Computed values

compound & symmetry & case & functional & remark & result \\
\hline
the reaction Co(iPr-amd)2(g) + CH3CH2OH(g) → Co(s) + 2 HiPr-amd(g) + CH3CHO(g) & - & HiPr-amd: N,N'-diisopropylacetamidine, iPr-amd: N,N'-diisopropylacetamidinate & ωB97M-V with measured sublimation enthalpies & this method missed its lab check & enthalpy of reaction at 298 K -0.50 eV \\
bare monoclinic ZrO2(001) & - & ordered monolayer of the phosphonic acid C18H39O3P (R-PO(OH)2 → RPO3H* + H*, R = octadecyl, H* on a surface anion), 2.48 molecules per nm², 2 per cell & rev-vdW-DF2 & protons moved, so the layer isn't quite the equation's product; includes a rearrangement of the surface & total number of gauche linkages in the tails 0 per cell; average number of bonds between adsorbate and surface, N$_{b}$ 4.5 per molecule; bond length ⟨r(O_mol–Zr_surf)⟩ 2.30 Å \\
second intermediate in the aqueous cleavage of the Si-O bond of Si(CH3)2-O in the ring Si(CH3)2O(SiH2O) (a cluster model of a low-k organosilicate) by HF with H3O⁺ & - & 3 further explicit waters, etchant at 1 mol/L, its parts already together, associative path; at this point: adduct & ωB97M-V/SMD//B3LYP-D4 & - & Si–O(leaving group) Wiberg bond index 0.49; IAO atomic charge at the Si centre 1.70 e; IAO-derived partial atomic charge on the O being displaced -0.84 e; Wiberg bond index of the newly formed Si–F bond 0.43 \\
monoclinic (P21/c) ZrO2 with N on 1.56% of the anion sites and H on 1.56% of the anion sites & - & stress-free, Zr32O62NH cell & r2SCAN+rVV10 & - & volumetric mass density 5.805 g/cm³; effective infrared-active mode frequency 355 1/cm \\
Ti(OiPr)4 adsorbed on Ge(100)-(2×1), with one Cl on each dimer atom & - & adsorbed as the whole molecule, 0.39 per square nanometre & r2SCAN+rVV10 & not checked against measurements & E$_{ad}$ (negative values indicate attraction to the surface) -0.77 eV \\
amorphous SiO$_{2}$ surface model (OH coverage = 4.1 nm⁻²) & - & band of the bend of OH bonded to Si (the higher in wavenumber of 2 such; one mode per cell) at the reacting site after the step O-H* + Si(nPr)(OMe)3 → O-Si(OMe)3* + C3H8, 1.5 nm² supercell & r2SCAN+rVV10 & such values missed their lab check in r2SCAN+rVV10; one small patch, and a learned potential made the glass; the product may have lower forms & vibrational frequency in the harmonic approximation 1192 1/cm; harmonic frequency with H replaced by D 877 1/cm \\
amorphous GaZnO_x (Ga/Zn = 1/5) & - & Zn atom (bonded to 4 O; 2.88 Å from the defect) at interstitial H (charge -1; as a hydroxyl; nearest metals Zn at 2.5 Å, Zn at 2.5 Å, Zn at 2.6 Å, Zn at 2.6 Å and Zn at 2.9 Å) & r2SCAN & such values missed their lab check; a learned potential made the glass; it may ionize in a larger cell; metals trap two of the electrons, and in HSE06 such forms are almost never as stable as charge +1; includes a lasting rearrangement of the glass & QCC C_Q for Zn-67 -7.6 MHz; η$_{Q}$ 0.79 \\
amorphous oxide with a metal composition of In:Ga:Zn = 4:1:1 & - & In atom (neighbours O at 2.07, 2.11, 2.12 and 2.29 Å; H at 2.40 Å; nearest metal Zn at 2.90 Å; 1.94 Å from the defect) at an O vacancy with one H 3.5 Å away (charge 0; as H on metal; the missing O was bonded to 2 In, 1 Ga and 1 Zn; the metals nearest to the vacant site are Zn at 1.9 Å, In at 1.9 Å, Zn at 2.7 Å, In at 2.7 Å and In at 3.5 Å) & HSE06 on r2SCAN geometries & a learned potential made the glass; it may ionize in a larger cell; this form is never the stable one in HSE06 & s-orbital spin population in the atom's PAW sphere 0.062 electrons; p contribution to the atom's net spin in its projector augmented-wave (PAW) sphere 0.044 electrons; atomic d spin population ρ$_{d}$ within the PAW radius 0.012 electrons \\
gaseous Sn(OH)(iPr-amd) & - & name: (N,N'-diisopropylacetamidinato)(hydroxo)tin & ωB97M-V//ωB97X-D3(BJ) & not checked against measurements & vertical ionization potential 7.72 eV; first adiabatic ionization energy 7.26 eV \\
[Rh(H$_{2}$O)$_{6}$]^3+ + NH$_{3}$ <=> [Rh(NH$_{3}$)(H$_{2}$O)$_{5}$]^3+ + H$_{2}$O (aqueous) & - & - & ωB97M-V/SMD//B3LYP-D4 with no outer waters & this method missed its lab check; the method's mean absolute error on like measurements is 9.3 log units & binding constant expressed as log10 K at 25 °C 14.2; ΔG° of reaction at 25 °C -81.3 kJ mol⁻¹ \\
splitting of GeH(OH)$_{2}$-SiH$_{3}$ (model cluster for SiGe) at its Ge–Si bond by the HF$_{2}$⁻ anion together with the NH$_{4}$⁺ cation in aqueous medium & - & 1 M pre-complexed etchant, +3 explicit H2O, associative route, alternative to the lowest route found & LC-ωPBE-D3(BJ)/SMD//B3LYP-D4 & this method missed its lab check; rough, as a constrained structure stands in for a saddle; ωB97M-V's barriers for Ge and SiGe are far above those from measured etch rates & ΔG‡(25 °C, largest rise from reactants or any earlier minimum) 169.8 kJ mol⁻¹ \\
interstitial H at the metastable form of the coincidence interface of IrAl(110) with O-terminated α-quartz SiO2(0001) & - & areal solute density 1/1.27 nm⁻², commensurate 10:6 surface cells, θ = 0°, ε(SiO$_{2}$) = 1.4%, -0.6% & PBEsol & the same calculation in r2SCAN missed its lab check; an idealized interface, with no sites tried inside the SiO2; the partner has distorted; the clean interface may be only metastable; the fracture surfaces are metastable; the conductor would break within itself first; the bare oxygen-rich face may have a lower form & Rice-Wang change in work of separation per solute atom, solute on the IrAl fracture surface (negative if embrittling) -0.09 eV \\
surface obtained by adding 1.2 F atoms per nm² to bare Mo(110) & - & recoil ejection of Mo from the surface, 0 K, 0.84 nm² cell, Mo kicked outward along the normal, 10 Mo-Mo and 1 Mo-F bonds to the surface, 1.48 Å below the topmost atom & RPBE on r2SCAN geometries & the same calculation in r2SCAN missed its lab check on differences between elements' cohesive energies & unrelaxed removal energy of neutral Mo (all atoms fixed) 6.65 eV \\
amorphous In-Ga oxide (In:Ga = 1:1) & - & In atom (bonded to 6 O at 2.03 to 2.60 Å), defect-free, quenched sample 5 & LAK on r2SCAN geometries & such values missed their lab check, which had only other elements; a learned potential made the glass & nuclear quadrupole interaction constant C_Q(¹¹⁵In) 273 MHz \\
amorphous In-Ga-Zn oxide (In:Ga:Zn = 2:3:1) & - & O atom (bonded to 3 Ga; 2.56 Å from the defect) at an O vacancy (charge 0; the missing O was bonded to 1 In and 2 Ga; nearest metals Ga at 1.6 Å, In at 1.7 Å, Ga at 2.8 Å, Ga at 3.2 Å and Ga at 3.6 Å) & r2SCAN & not checked against measurements; a learned potential made the glass; includes a lasting rearrangement of the glass; with the core hole its sign may differ & ΔE$_{B}$(O 1s, initial state) with respect to the pristine-film O average 0.23 eV; initial-state oxygen 1s core-electron binding energy minus that of the same atom without the defect -0.22 eV \\
clean (2×2) adatom-reconstructed Si(111) surface, with rest atoms, after uptake of 19.5 F atoms/nm² & - & removal of one surface atom as SiF4(g), surface unit cell of 1.53 nm² & HSE06//r2SCAN+rVV10 & not checked against measurements; a rebuilt layer, which a real surface needn't reach; an upper bound & E$_{rem}$, lowest value among the sites found, any ligands sourced from the surface 0.87 eV \\
a Ge dangling bond (backed by two Ge and one O) near the interface of HfO2 on Ge(001) & - & 0.4 Å into the Ge from interface 2, the lower (001) face of Ge against HfO2, total charge 0, reaction: Ge-H + H2O → Ge-OH + H2 & r2SCAN+rVV10 & one path at one site in one model; an end point may not be fully relaxed; may include a change elsewhere in the stack; the climb out of an intermediate well exceeds this barrier; more than one step, with one saddle converged; not checked against measurements & energy of the transition state relative to the final state 0.37 eV \\
(111)-cut slab of r-phase (R3) HfO$_{2}$ with 5 cationic layers and vacuum on both sides & - & indexed on a 5.1 × 5.1 × 5.1 Å cell, with 2 × (O replaced by NH) on each face per 44 Å² cell, faces named by its polarization as cut & r2SCAN on r2SCAN+rVV10 geometries & not checked against measurements; the film left that phase as it relaxed, and what it became depends on the search; rough, as the bare film leaves this phase & reaction energy relative to the bare film per O replaced by NH, with NH$_{3}$ consumed and H$_{2}$O released (negative if favorable) 1.072 eV \\
AlH(CH$_{3}$)$_{2}$Cl* → AlH(CH$_{3}$)$_{2}$* + Cl* step on the (101) face of Al/Cu-terminated θ-CuAl$_{2}$ & - & - & harmonic transition-state theory on RPBE//rev-vdW-DF2 & a bond is so stretched that an adsorbate may be little more than its pieces & log10(k$_{1}$/s⁻¹), forward step, T = 200 °C 9.6; log10(k$_{1}$/s⁻¹), forward step, T = 300 °C 10.2; log10(k$_{1}$/s⁻¹), forward step, T = 400 °C 10.5 \\
H$_{3}$PO$_{4}$-mediated Si–N bond cleavage in the Si(NH$_{2}$)$_{2}$(OH)-NHSiH$_{3}$ cluster model of SiN_x in water & - & no additional explicit waters, 1 M etchant, associative pathway & DLPNO-CCSD(T)/CBS//B3LYP-D4 plus ωB97M-V/SMD solvation & this method missed its lab check; the change with temperature is unreliable; probably overstates the barrier, as another protonated group would leave first; ωB97M-V's Si-N barriers are far below those from measured etch rates & log10 of the per-bond transition state theory rate in s⁻¹ at 80 °C in 1 M etchant 6.2; log10 of the per-bond transition state theory rate in s⁻¹ at 160 °C in 1 M etchant 7.6 \\
cubic PtAl$_{2}$ & Fm$\bar{3}$m & Br trapped at a vacancy of Pt, vacancy creation plus Br insertion beside 8 Al, HBr dissociating to supply Br and give off H$_{2}$, removed Pt at the pure element's chemical potential & PBEsol on rescaled r2SCAN geometries & not checked against measurements & heat of solution without zero-point correction 2.79 eV; solution energy including r2SCAN zero-point energy 2.77 eV \\
rhombohedral LiNbO$_{3}$ & R3c & cadmium atom occupying a niobium lattice site (Cd$_{\mathrm{Nb}}$) & DD-RSH-CAM & a charge may not be stable & (+/3+) thermodynamic transition level above the valence band edge 1.99 eV; (+/3+) thermodynamic transition level below the conduction band edge 4.20 eV; (2-/+) thermodynamic transition level above the valence band edge 2.45 eV; (2-/+) thermodynamic transition level below the conduction band edge 3.75 eV; (3-/2-) thermodynamic transition level above the valence band edge 2.49 eV; (3-/2-) thermodynamic transition level below the conduction band edge 3.71 eV \\
a shorted capacitor of polar (Pca21) Hf0.5Zr0.5O2 (001) between Mo(110) electrodes & - & 8 cation planes thick, ordered alloy, bcc Mo strained to fit the film, abrupt single-domain model, polarization counted from cubic fluorite, with 1/2 O removed for each outermost cation at its top interface, at the bottom electrode & TASK on r2SCAN+rVV10 geometries & the same calculation in r2SCAN+rVV10 missed its lab check; includes any change in the interface's bonding & ferroelectric modulation of the electron barrier height (polarisation away from minus towards the electrode) -0.01 eV \\
c-BN & - & complex formed by a beryllium atom occupying a boron lattice site and a silicon atom occupying a boron lattice site (Be$_{\mathrm{B}}$–Si$_{\mathrm{B}}$), charge 0, atom: Be with 4 N at 1.62 to 1.66 Å, part of the defect & r2SCAN & - & ground-state q$_{Bader}$(Be) 1.66 e \\